Simulation summary

According to HSE06-D3(BJ)//r²SCAN+rVV10, the reaction SnCl4(g) + H* → SnCl3* + HCl(g) (exchange with a surface group; the two bonds swap partners) at a surface Si atom on hydrogen-passivated silicon (001) surface with 2×1 periodicity (2.36 nm² supercell) (remark: not checked against measurements) has an adsorption energy prior to reaction, negative for binding of -0.56 eV.